Compound & Symmetry & Functional & Result \\
\hline
Rh4SrAs2 & #136 & r2SCAN meta-GGA & V_zz at the Sr nucleus -4.75 ×10²¹ V/m²; (V_xx − V_yy)/V_zz at the Sr site 0.41; Sr quadrupolar coupling constant C_Q (absolute value) 35.0 MHz; highest-frequency Sr NQR line 5.75 MHz; V_zz at the Rh nucleus -4.85 ×10²¹ V/m²; (V_xx − V_yy)/V_zz at the Rh site 0.56 \\
PdTiP & #189 & r2SCAN meta-GGA & average atomic basin volume of titanium from Bader analysis 10.2 Å³; average atomic basin volume of palladium from Bader analysis 16.3 Å³; average atomic basin volume of phosphorus from Bader analysis 16.7 Å³ \\
Ga2In3NiY3 & #189 & r2SCAN meta-GGA & volume 22 A^3/atom \\
C4H16Br6N2Sn & #58 & r²SCAN+rVV10 & hole effective mass along the c axis 0.61 mₑ; effective mass of holes in the a direction 28 mₑ \\